crystal	space group	case	theory	result
Sr2CuSb	Fm-3m, No. 225	at the lattice parameters of Sr2AuSb	WC	Poisson's ratio (Hill average) 0.238; longitudinal speed of sound in a polycrystal 3.607 km/s; transverse speed of sound in a polycrystal 2.115 km/s; elastic Debye temperature 226.3 K
Y2WMoSn2C	Cm, No. 8	-	DFT-PBEsol	volume 19.8 Å³/atom
CuAlSTe	I212121, No. 24	-	PET-OMat-S (machine-learned potential)	volume 23.0 Å³/atom
NbS2	R-3m, No. 166	+1.2% biaxial strain parallel to (0001)	DFT (LDA)	volume 18.7 Å³/atom